{"compound": "gaseous BrF", "system": "name: bromine monofluoride", "method": "G0W0@ωB97X-D3(BJ)//ωB97X-D3(BJ)", "vertical ionization energy from occupied level 1 (counted from the HOMO, degenerate levels as one) [eV]": 11.8, "vertical ionization energy from occupied level 2 (counted from the HOMO, degenerate levels as one) [eV]": 16.5, "vertical ionization energy from occupied level 3 (counted from the HOMO, degenerate levels as one) [eV]": 17.3}
{"compound": "all-amorphous Al2O3-on-SiO2 stack", "system": "O atom (bonded to 3 Si at 1.76 to 1.78 Å; 4.3 Å from the defect's centre; 3.0 Å into the amorphous SiO2 from the interface) at an O vacancy (charge +2; 4.8 Å into the amorphous SiO2 from the interface) in a stack", "method": "PBEsol ΔSCF on HSE06 geometries", "remark": "atoms' shifts narrowly missed their lab check; one small model of the interface; atoms move off their sites; includes this model's interface dipole", "O 1s binding energy shift relative to the average inside the defect-free amorphous Al2O3 [eV]": 3.26, "initial-state part of ΔE_B(O 1s) w.r.t. the mean E_B of interior sites in amorphous Al2O3 with the defect absent [eV]": 3.05, "core-hole screening part of the oxygen 1s XPS peak shift from the mean position inside the defect-free amorphous Al2O3 layer [eV]": 0.21}
{"compound": "InAs(110) at zero adsorbate coverage", "system": "etch step *InF + F2(g) → *InF-F + F (on 1 As), where F is shared with In (F2 splitting its F-F bond; once the site has reacted with 1 F2), 1.57 nm² cell", "method": "r2SCAN+rVV10", "remark": "the saddle covers only a later part of the step", "Bader charge of the reacting In at the TS [e]": 1.27, "Bader charge of the reacting As at the TS [e]": 0.13}
{"compound": "TiSi2", "space_group": "No. 63", "system": "freestanding (001) thin film (t = 1.07 nm), 6 atomic layers, 300 K, current along [1-10]", "method": "RPBE on rescaled r2SCAN geometries", "remark": "not checked against measurements", "conductance per unit width in the ballistic limit [G₀/nm]": 4.07, "ballistic conductance per unit cross-sectional area [×10¹⁵ S/m²]": 0.292, "conductance per unit cross section relative to bulk in the ballistic limit": 1.23, "conductivity ratio σ/σ_bulk assuming equal, constant relaxation times": 1.41}
{"compound": "α-cristobalite SiO2(101) with 4.9 Q³ silanols/nm²", "system": "O atom (in C5H15N2O3Sn; bonded to O and Sn) of the adsorbed product of the step O-SnMe(NMe2)2* + O3 → O-Sn(NMe2)2(OOOMe)* (earlier: SnMe(NMe2)3 binds at O-H and loses NMe2 as HNMe2), coverage 0.61 per nm²", "method": "PBEsol ΔSCF on r2SCAN+rVV10 geometries", "remark": "not checked against measurements; the product may have lower forms; less sure, as electrons probably drifted into a level that the hole pulls down", "chemical shift ΔE_b of the oxygen 1s binding energy relative to oxygen bonded to oxygen in O3 vapour [eV]": -3.53}
{"compound": "the aqueous cleavage of the Si-N bond of Si(OH)3-NHSi(NH2)3 (a cluster model of silicon nitride) by water (helped by H3PO4)", "system": "3 further explicit waters, etchant at 1 mol/L, an alternative to the lowest path found, associative path", "method": "ωB97M-V/C-PCM//B3LYP-D4", "remark": "this method missed its lab check; ωB97M-V's Si-N barriers are far below those from measured etch rates", "activation free energy at 25 °C (largest rise from the reactants or any earlier minimum) [kJ/mol]": 77.1}
{"compound": "H_i near the interfaces of ZrO2 with a SiO2 interlayer on Si(001)", "system": "1.0 Å into the amorphous ZrO2 from interface 3, the second interface of SiO2 with ZrO2, bonded to 1 O at charge +1, bonded to 2 Zr at charge -1, Fermi level at the VBM of Si, against H2 molecules", "method": "HSE", "remark": "one site in one model; not converged with the cell's size; its depth differs with its charge; not checked against measurements", "defect formation energy in charge state -1 [eV]": 0.84}
{"compound": "(2×2)-O/Ru(0001) (0.25 ML, hcp hollow)", "system": "N atom (in C8H20N2Si; bonded to H, C and Si) of reacted SiH2(NHtBu)2 (split into C8H20N2Si (on O and Ru) and 2 × H (on Ru)), coverage 0.57 per nm²", "method": "PBEsol ΔSCF on r2SCAN+rVV10 geometries", "remark": "its lab check passed, but had no case like this; other products may be lower", "N 1s core-level binding energy (CLBE, Fermi-level reference, aligned to one measured peak) [eV]": 397.73}
{"compound": "bare Pt(111)", "system": "ordered monolayer of C6H6O (R-OH → RO* + ½ H2, R = phenyl), 4.28 molecules per nm², 2 per cell", "method": "BEEF-vdW on rev-vdW-DF2 geometries", "remark": "not checked against measurements", "SAM formation energy per molecule vs the unfunctionalized surface and gas-phase precursor (negative if exothermic) [eV]": 0.39, "work function Φ of the uncoated substrate [eV]": 5.92}
{"compound": "transition state of the gas-phase oxidative addition NbHCp2 + NH3 → NbH2(NH2)Cp2", "system": "singlet path", "method": "ωB97X-D3(BJ)", "N-H distance (breaking bond) [Å]": 1.41, "breaking-bond N-H MBO": 0.23, "interatomic distance R(Nb-N) of the incipient bond [Å]": 2.29, "Mayer bond order (MBO) of the Nb–N bond being formed": 0.63, "interatomic distance R(Nb-H) of the incipient bond [Å]": 1.74, "Mayer bond order (MBO) of the Nb–H bond being formed": 0.60}
{"compound": "the gas-phase dissociative electron attachment e⁻ + Cu(acac)(C2Me2) → Cu(C2Me2) + acac⁻", "system": "C2Me2: 2-butyne, acac: acetylacetonato", "method": "B2GP-PLYP-D3(BJ)//ωB97X-D3(BJ)", "remark": "not checked against measurements", "0 K thermochemical threshold energy [eV]": 2.03}
{"compound": "hydroxylated (-111)-oriented monoclinic HfO2 surface with 2.3 × 10¹⁴ terminal and 2.3 × 10¹⁴ bridging OH per cm²", "system": "band of the Hf-N stretch of NH bonded to C and Hf (mixed with the skeletal bend at CH bonded to two C; bend of NH bonded to C and Hf; the higher in wavenumber of 2 such; one mode per cell) at the reacting site after the step OH* + aniline → NHPh* + H2O, 1.3 nm² cell", "method": "GGA-PBEsol", "remark": "not checked against measurements; the product may have lower forms", "I_IR per cell (E ⊥ surface) [km/mol]": 0.5}
{"compound": "amorphous 1:4:1 indium-gallium-zinc oxide", "system": "Ga atom (with a share of the trapped electrons; neighbours O at 1.89, 1.91 and 1.98 Å; nearest metal Ga at 2.52 Å; 1.63 Å from the defect) at an O vacancy (charge 0; the missing O was bonded to 2 Ga and 1 Zn; nearest metals Ga at 1.5 Å, Ga at 1.6 Å, Zn at 2.7 Å, Ga at 3.0 Å and Ga at 3.5 Å)", "method": "r²SCAN", "remark": "not checked against measurements; a learned potential made the glass; with the core hole its sign may differ", "Ga 1s binding energy shift in the initial-state approximation, relative to the Ga mean in the pristine film [eV]": 0.12, "Ga 1s binding energy shift without final-state effects, relative to the same atom in the absence of the defect [eV]": 0.27}
{"compound": "the reaction Ni(iPr-dad)2(g) + 2 (CH3)3CNH2(g) → Ni(s) + 6 CH3CH(CH3)NCH2(g)", "system": "iPr-dad: 1,4-diisopropyl-1,4-diazabutadiene", "method": "ωB97M-V with measured sublimation enthalpies", "remark": "this method missed its lab check", "enthalpy change of the reaction at 298 K [eV]": 3.24}
{"compound": "the gas-phase protolysis AlH(CH3)2 + HN(CH3)2 → Al(N(CH3)2)(CH3)2 + H2", "method": "PW6B95-D3(BJ)//ωB97X-D3(BJ)", "remark": "the same calculation in ωB97M-V missed its lab check on activation energies", "enthalpic barrier at 298 K from infinitely separated reactants along the singlet reaction path [kJ/mol]": -6.6}
{"compound": "Ga2O3(010) (β phase) with a hydroxylated surface of 5.8 terminal and 5.8 bridging OH per square nanometre", "system": "etch step *Ga + *OH + HF(g) + H2O(g) → *Ga-F + H2O(g) + H2O(g) (HF turning OH into H2O, with H2O as the proton's relay), 1.37 nm² cell", "method": "HSE06-D3(BJ)//r2SCAN+rVV10", "remark": "not checked against measurements; a barrierless path may exist; a better way to the gas may need less; a higher saddle may lie on the way; the saddle covers only a later part of the step", "overall reaction barrier, taken as the greatest climb from any state to a later one on the energy profile including desorption [eV]": 1.90}
{"compound": "amorphous ternary oxide containing indium and zinc in a mole ratio of 2 to 1", "system": "O atom (bonded to 3 In and 1 Zn; 3.61 Å from the defect) at interstitial H (charge -1; as H on metal; nearest metals In at 1.9 Å, In at 1.9 Å, In at 2.5 Å, In at 3.1 Å and In at 3.4 Å)", "method": "HSE06 on r2SCAN geometries", "remark": "such values missed their lab check; a learned potential made the glass; the structure isn't a minimum in HSE06; usually not the lowest form at this charge; includes a lasting rearrangement of the glass", "nuclear quadrupole coupling constant C_Q of ¹⁷O [MHz]": -2.91}
{"compound": "C", "space_group": "Fd-3m", "system": "Y on C's site, net spin 1 μB at charge +2 and 0 μB at charge +1", "method": "HISS", "remark": "may be a broken-symmetry spin state; the spin is unsure; this method missed its lab check", "(2+/1+) charge transition level above the VBM [eV]": 0.54, "(2+/1+) charge transition level below the CBM [eV]": 5.48}
{"compound": "β-ZrF4(100) with one extra ZrF4 unit", "system": "ligand transfer F* + SiCl3(CH3) → Cl* + SiFCl2(CH3), which hands Cl to the added Zr atom (originally bonded to 6 F), 1.54 nm² cell", "method": "r2SCAN+rVV10", "ΔZPE of activation from the adsorbed state [eV]": 0.00, "change in zero-point energy from the separated reactants to the transition state [eV]": 0.03, "ZPE correction to the adsorption energy before reaction [eV]": 0.03, "change in zero-point energy from the separated reactants to the separated products [eV]": 0.01}
{"compound": "wurtzite AlN", "space_group": "P63mc", "system": "Cr on Al's site, net spin 4 μB at charge -1 and 5 μB at charge -2", "method": "r²SCAN", "remark": "such values missed their lab check", "relaxation energy in charge state -1, from the equilibrium geometry of charge state -2 [eV]": 0.74, "Huang–Rhys factor in charge state -1, starting from the geometry of charge state -2": 15, "effective phonon energy at charge -1, -1/-2 configuration coordinate [meV]": 42, "relaxation energy in charge state -2, from the equilibrium geometry of charge state -1 [eV]": 0.68, "Huang–Rhys factor in charge state -2, starting from the geometry of charge state -1": 14, "effective phonon energy at charge -2, -1/-2 configuration coordinate [meV]": 39}
{"compound": "zinc-blende SiGe", "space_group": "F-43m", "system": "Ni on Si's site, an ordered alloy, charge +1, spin 1/2, about C3v symmetry, nucleus: Ni with 4 Ge at 2.31 to 2.35 Å, part of the defect and with the most spin", "method": "r2SCAN on HSE06 geometries", "remark": "sensitive to the k-mesh", "net unpaired spin inside the atomic Voronoi polyhedron [electrons]": 0.466}
{"compound": "amorphous 3:2:1 indium-gallium-zinc oxide", "system": "O atom (bonded to 1 In, 2 Ga and 1 Zn; 3.60 Å from the defect) at interstitial H (charge -1; as H on metal; nearest metals In at 1.8 Å, In at 1.9 Å, Ga at 2.9 Å, Ga at 3.0 Å and Ga at 3.1 Å)", "method": "HSE06 on r2SCAN geometries", "remark": "such values missed their lab check; a learned potential made the glass; usually not the lowest form at this charge; includes a lasting rearrangement of the glass", "nuclear quadrupole coupling constant C_Q of ¹⁷O [MHz]": -1.22}
{"compound": "Ga-substituted Si3Ge (P-4m2, 1.56% of Ge atoms replaced, dopant density 1.9×10²⁰ cm⁻³)", "system": "ordered alloy, periodic array of neutral dopants, at the undoped r2SCAN lattice, no spin-orbit coupling", "method": "LAK on r2SCAN geometries", "remark": "the same calculation in HSE06 missed its lab check", "optical m* (undoped host, RBA, same hole density p) [m_0]": 0.328, "unscreened Drude plasma frequency of the pure host with equivalent rigid-band hole doping [eV]": 0.890}
{"compound": "P in place of Al at the coincident-lattice interface between the Al-terminated (001) face of θ-CuAl2 and the N-terminated (0001) face of WC-type TaN", "system": "one solute atom per 1.08 nm², matched at 3:15 surface cells, rotated by 15°, TaN strained by 0.1% and -3.7%", "method": "r²SCAN", "remark": "this method missed its lab check; an idealized interface, with no sites tried inside the TaN; may depend strongly on the coverage; the conductor would break within itself first; the fracture surfaces are metastable", "change in ideal work of separation per segregant atom, Rice-Wang thermodynamic model, segregant on the CuAl2 fracture surface (negative if embrittling) [eV]": -1.08, "shift in the work of separation per unit interface area due to segregation, for cleavage leaving the solute on CuAl2 [J/m^2]": -0.16}